Q: What does r²SCAN+rVV10 give for a freestanding ZrO2 membrane with (001) faces and 6 cation layers, derived from the polar oIII polymorph (Pca2_1) (unpassivated film, in-plane lattice biaxially strained by -3%, c is the polar axis, surface names follow its pre-relaxation polarization) (remark: not checked against measurements; the film left that phase as it relaxed, and what it became depends on the search)?
A: The surface excess energy per unit area, averaged over both sides and referenced to the equally strained crystal is 1.553 J/m², the ΔE vs. unstrained bulk m-phase (P21/c) is 534.2 meV per cation and the vacuum level step across the film (positive-polarization side minus negative-polarization side) is 0.00 eV.

Task: estimate the PBEsol on r²SCAN+rVV10 geometries result for a freestanding Hf0.5Zr0.5O2 membrane with (011) faces and 6 cation layers, derived from the polar oIII polymorph (Pca2_1) (clean slab, c as the polar axis, Hf layers alternating with Zr layers) (remark: not checked against measurements; includes the effect of the field from its faces' net charge; it may have no barrier to the lower form; only metastable).
Answer: slab energy in excess of the bulk crystal divided by the total area of both surfaces 1.751 J/m² and ΔE vs. bulk monoclinic (P21/c) 737.8 meV per cation

Task: estimate the r²SCAN on r²SCAN+rVV10 geometries result for a freestanding HfO2 membrane with (011) faces and 8 cation layers, derived from the polar oIII polymorph (Pca2_1) (bulk P along [001], HF surface density of 3 per 37 Å² on each of the two faces) (remark: not checked against measurements; includes the effect of the field from its faces' net charge).
Answer: surface excess energy per unit area relative to the parent crystal and gaseous HF at 0 K, averaged over both sides -0.774 J/m² and E − E_ref (ref.: bulk monoclinic P21/c with isolated HF at 0 K) -162.6 meV per cation